## wz-Al$_{0.75}$Sc$_{0.25}$N with a cation-site La concentration of 4.17%, fully relaxed Al$_{34}$Sc$_{12}$La$_{2}$N$_{48}$ supercell, one special quasi-random structure
LDA results
static permittivity perpendicular to c (at fixed strain): 10.36
static permittivity along c (at fixed strain): 13.61